* LaIrZn$_{11}$ (C2/m): r²SCAN reflectance (450 nm) 60 %, reflectance (550 nm) 59 %, reflectance (633 nm) 61 %, reflectance (650 nm) 62 %
* Pd$_5$Bi$_2$Sb$_2$ (C2/m): r²SCAN reflectance (450 nm) 56 %, reflectance (550 nm) 60 %, reflectance (633 nm) 63 %, reflectance (650 nm) 63 %
* V$_2$Rh$_9$Cu (P4/mmm): r²SCAN reflectance (450 nm) 75 %, reflectance (550 nm) 76 %, reflectance (633 nm) 78 %, reflectance (650 nm) 77 %
* MgRhSn (P$\bar{6}$2m): r²SCAN reflectance (450 nm) 37 %, reflectance (550 nm) 51 %, reflectance (633 nm) 60 %, reflectance (650 nm) 60 %
* Y$_2$Mg$_3$Ag$_2$ (C2/m): r²SCAN reflectance (450 nm) 60 %, reflectance (550 nm) 61 %, reflectance (633 nm) 65 %, reflectance (650 nm) 66 %
* BaPtAg$_2$In$_4$ (R$\bar{3}$m): r²SCAN reflectance (450 nm) 58 %, reflectance (550 nm) 62 %, reflectance (633 nm) 64 %, reflectance (650 nm) 63 %
* YPd$_4$Pt (C2/m): r²SCAN reflectance (450 nm) 53 %, reflectance (550 nm) 58 %, reflectance (633 nm) 59 %, reflectance (650 nm) 59 %
* Ag$_2$Hg$_2$I$_3$ (C2/m): r2SCAN+rVV10 reflectance (450 nm) 24 %, reflectance (550 nm) 19 %, reflectance (633 nm) 18 %, reflectance (650 nm) 18 %
* CaRhAg (Imma): r²SCAN reflectance (450 nm) 56 %, reflectance (550 nm) 56 %, reflectance (633 nm) 59 %, reflectance (650 nm) 60 %
* AuSn$_3$As (C2/m): r2SCAN+rVV10 reflectance (450 nm) 51 %, reflectance (550 nm) 53 %, reflectance (633 nm) 54 %, reflectance (650 nm) 55 %
* Y2Ru5ZnB2 (P4/mbm): r²SCAN reflectance (450 nm) 41 %, reflectance (550 nm) 48 %, reflectance (633 nm) 58 %, reflectance (650 nm) 59 %
* Mn4InGeC2 (P-6m2): r²SCAN reflectance (450 nm) 51 %, reflectance (550 nm) 54 %, reflectance (633 nm) 55 %, reflectance (650 nm) 54 %
* Fe$_5$Rh$_3$ (Cmmm): r²SCAN reflectance (450 nm) 58 %, reflectance (550 nm) 54 %, reflectance (633 nm) 55 %, reflectance (650 nm) 55 %
* Pd$_4$SbAs (Cmc2$_1$): r²SCAN reflectance (450 nm) 55 %, reflectance (550 nm) 56 %, reflectance (633 nm) 60 %, reflectance (650 nm) 60 %
* Ca3PdSi3 (Cmcm): r²SCAN reflectance (450 nm) 46 %, reflectance (550 nm) 50 %, reflectance (633 nm) 49 %, reflectance (650 nm) 50 %
* Ti$_3$IrO (Cmcm): r²SCAN reflectance (450 nm) 48 %, reflectance (550 nm) 52 %, reflectance (633 nm) 54 %, reflectance (650 nm) 54 %
* SmIr$_4$B$_4$ (P4$_2$/n): r²SCAN reflectance (450 nm) 45 %, reflectance (550 nm) 49 %, reflectance (633 nm) 47 %, reflectance (650 nm) 47 %
* Y6Ir5Al7 (P63/mcm): r²SCAN reflectance (450 nm) 46 %, reflectance (550 nm) 52 %, reflectance (633 nm) 53 %, reflectance (650 nm) 53 %
* Sr$_2$Au$_7$Sb (P$\bar{4}$m2): r²SCAN reflectance (450 nm) 46 %, reflectance (550 nm) 53 %, reflectance (633 nm) 62 %, reflectance (650 nm) 62 %
* Sc$_3$Rh$_2$Au (P4/mmm): r²SCAN reflectance (450 nm) 29 %, reflectance (550 nm) 41 %, reflectance (633 nm) 56 %, reflectance (650 nm) 59 %
* Cs$_4$Au$_7$Sn$_2$ (R$\bar{3}$m): r²SCAN reflectance (450 nm) 47 %, reflectance (550 nm) 35 %, reflectance (633 nm) 29 %, reflectance (650 nm) 31 %
* WAl$_5$ (P6$_3$22): r²SCAN reflectance (450 nm) 55 %, reflectance (550 nm) 56 %, reflectance (633 nm) 54 %, reflectance (650 nm) 54 %
* Ca$_2$MgRh$_5$Si$_2$ (P4/mbm): r²SCAN reflectance (450 nm) 47 %, reflectance (550 nm) 54 %, reflectance (633 nm) 58 %, reflectance (650 nm) 58 %
* ZrPdAgAl (F$\bar{4}$3m): r²SCAN reflectance (450 nm) 36 %, reflectance (550 nm) 43 %, reflectance (633 nm) 44 %, reflectance (650 nm) 47 %